Computed values

Crystal	Symmetry	System	Theory	Remark	Result
A-type lutetium oxide	P3̄m1	+1.6% uniaxial deformation along [0001]	GGA-PBE	-	ΔE vs. the undeformed cell 1.368 meV atom⁻¹; tension-positive uniaxial stress 2.284 GPa
HfZr3O8	P-4m2	-3% uniaxial strain along [110]	GGA-PBEsol	-	ΔE vs. the undeformed cell 13.99 meV atom⁻¹; tension-positive uniaxial stress -13.31 GPa
ZrHf₃O₈	P4̄2m	(001) plane strained biaxially by +2%	GGA-PBE	-	ΔE vs. the undeformed cell 15.16 meV atom⁻¹; mean biaxial stress (tension positive) 10.46 GPa
wurtzite cadmium telluride	-	+1% (0001) biaxial strain, out-of-plane dimension fixed	SevenNet-0 (machine-learned potential)	-	ΔE vs. the undeformed cell 1.736 meV atom⁻¹; mean biaxial stress (tension positive) 0.748 GPa
MoNbS₃	P2₁/m	+1.5% shear deformation between [001] and [010]	PET-OMAD-S (machine-learned potential)	-	ΔE vs. the undeformed cell 0.538 meV atom⁻¹; shearing stress 0.732 GPa
AlInPAs	Pmm2	-4.5% (001) biaxial strain, out-of-plane dimension fixed	GGA-PBEsol	-	ΔE vs. the undeformed cell 52.62 meV atom⁻¹; mean biaxial stress (tension positive) -8.591 GPa
Cd₄SSe₂Te	P3m1	(0001) plane strained biaxially by +1.5%	r²SCAN	-	ΔE vs. the undeformed cell 2.926 meV atom⁻¹; mean biaxial stress (tension positive) 1.177 GPa
RuCo2Si6	P-3m1	+2% biaxial strain in the (11-20) plane	MACE-MPA-0 (machine-learned potential)	-	ΔE vs. the undeformed cell 6.523 meV atom⁻¹; mean biaxial stress (tension positive) 3.675 GPa
Li₄GeO₄ (lithium orthogermanate)	P1̄	(001) plane strained biaxially by -1%	GGA-PBEsol	-	ΔE vs. the undeformed cell 1.220 meV atom⁻¹; mean biaxial stress (tension positive) -1.594 GPa
MoNbSe₃S	P3m1	(0001) plane strained biaxially by -3%	r2SCAN+rVV10	doubtful: it includes the strain energy of another functional's geometry	ΔE vs. the undeformed cell 49.94 meV atom⁻¹
TiBiFe2O6	R3	-1% biaxial strain in the (11-20) plane	CHGNet 0.3.0 (machine-learned potential)	-	ΔE vs. the undeformed cell 1.172 meV atom⁻¹; mean biaxial stress (tension positive) -1.610 GPa
α-silicon nitride	-	-0.8% uniaxial deformation along [0001]	PET-OMAD-S+D3(BJ) (machine-learned potential)	-	ΔE vs. the undeformed cell 0.806 meV atom⁻¹; tension-positive uniaxial stress -3.055 GPa
m-zirconia	-	(001) plane strained biaxially by -1%	PET-OMat-S (machine-learned potential)	-	ΔE vs. the undeformed cell 2.621 meV atom⁻¹; mean biaxial stress (tension positive) -3.550 GPa
AgCuSe (copper silver selenide)	Cmcm	+3.6% shear deformation between [001] and [100]	MACE-MPA-0+D3(BJ) (machine-learned potential)	-	ΔE vs. the undeformed cell 1.413 meV atom⁻¹; shearing stress 0.659 GPa
BaTiO₃ (barium titanate)	C222₁	(001) plane strained biaxially by +0.8%	rigid-ion Morse (force field)	doubtful	ΔE vs. the undeformed cell 1.650 meV atom⁻¹; mean biaxial stress (tension positive) 2.448 GPa
FeLa₂LiO₆	R3̄	(0001) plane strained biaxially by +1.2%	CHGNet 0.3.0 (machine-learned potential)	-	ΔE vs. the undeformed cell 1.573 meV atom⁻¹; mean biaxial stress (tension positive) 1.754 GPa